Computed values

At the r2SCAN, with the LDA for the positron level, hexagonal NiSb shows a positron lifetime in the perfect crystal of 147 ps. At the two-component LDA level, kotoite-type Co3(BO3)2 shows a positron lifetime in the perfect crystal of 146 ps. At the r2SCAN, with the LDA for the positron level, CuRu2O6 (Immm, orthorhombic) shows a positron lifetime in the perfect crystal of 184 ps. At the r2SCAN, with the LDA for the positron level, W2ReFeB3 (Cmcm) shows a positron lifetime in the perfect crystal of 90 ps. According to r2SCAN, with the LDA for the positron, CuRu3O12 (R3c) has a positron lifetime in the perfect crystal of 286 ps. At the r2SCAN, with the LDA for the positron level, MgZrN2 (R-3m, rhombohedral) shows a positron lifetime in the perfect crystal of 134 ps. At the two-component LDA level, delafossite CoPdO2 (R-3m, rhombohedral) shows a positron lifetime in the perfect crystal of 119 ps. According to r2SCAN, with the LDA for the positron, W3CoB3 (Cmcm, orthorhombic) has a positron lifetime in the perfect crystal of 89 ps. At the r2SCAN, with the LDA for the positron level, MgTi2ON2 (I4/mmm) shows a positron lifetime in the perfect crystal of 120 ps.